crystal & symmetry & system & theory & remark & result \\
\hline
Ga1 Rh2 Si1 Y1 & P4/nmm, no. 129 & neutral Y vacancy, pure-element reservoirs, 30-atom supercell & r2SCAN meta-GGA & - & formation energy E_f 4.08 eV \\
Ga1 Pd1 Rh1 Zn1 & F-43m, no. 216 & - & HSE06 hybrid DFT & doubtful: it includes the strain energy of another functional's geometry & formation energy from the elements -0.79 eV per atom \\
In2 Te1(1 1 0) surface & C2/m, no. 12 & slab thickness = 8.2 Å & r2SCAN meta-GGA & doubtful: it includes the strain energy of another functional's geometry & surface energy 0.14 J/m^2 \\
Mo2 Ta1 Ti1 W2 & I4/mmm, no. 139 & - & MACE-MPA-0 (machine-learned potential) & - & polycrystalline transverse sound velocity 2.666 km s⁻¹; Debye temperature from elastic wave velocities 351.6 K \\
D019 Ti3In & P6_3/mmc, no. 194 & - & v2-sregTM & - & calculated electronic band gap 0.00 eV \\
AuCu I & - & - & HSE06 hybrid DFT & - & DOS within ~0.4 eV of EF 0.220 states/eV per atom \\
In3 Mg2 Ni3 & P6_3/mcm, no. 193 & In-site Cd, sublattice concentration 1/12 & DFT (PBEsol) & - & DOS within ~0.4 eV of EF 0.411 states/eV per atom \\
Co1 Cr3 & Cmcm, no. 63 & - & BEEF-vdW & doubtful & DOS within ~0.2 eV of EF 0.749 states/eV per atom; spin polarization near the Fermi level 56.13 %; highest spin magnetic moment among all atomic sites 1.283 μB \\